First-principles data

Zr2GaC (space group R-3m, #166) was studied in r2SCAN, where its lattice constant a equals 3.333 Å and its lattice constant c equals 21.03 Å. Er substituting for Zr (4-fold site) in Zr3GeO8 (space group I-42m) (1 in 12) was studied in PBEsol, where its lattice constant a equals 5.015 Å, its lattice constant c equals 10.43 Å, its mean distance from the doped site to its 4 nearest neighbours equals 2.137 Å and its change in volume per atom equals 0.615 %. Ta4Si3 (space group I4/mmm, #139) was studied in r2SCAN, where its lattice constant a equals 3.380 Å, its lattice constant c equals 19.52 Å, its density equals 12.03 g/cm³, its mean distance to the nearest neighbour equals 2.714 Å and its mean distance from Ta to its 10 nearest neighbours equals 2.784 Å. La3Ir2 (space group R-3) was studied in r2SCAN, where its lattice constant a equals 8.914 Å and its lattice constant c equals 17.52 Å.